DFT (r2SCAN) predicts that an O atom (bonded to 1 In, 1 Ga and 2 Zn; to 2 In, 1 Ga and 1 Zn without the defect; 3.87 Å from the defect) at interstitial H (charge +1; as a hydroxyl; nearest metals Zn at 2.4 Å, Zn at 2.5 Å, Zn at 2.6 Å, Ga at 2.6 Å and In at 2.6 Å) in amorphous InGaZnO4 (cooled at 270 K/ps) (remark: such values missed their lab check; a learned potential made the glass; the sign means little, as η is near 1) has a nuclear quadrupole coupling constant C_Q of ¹⁷O of -2.61 MHz and an asymmetry parameter of the nuclear quadrupole interaction of 0.99.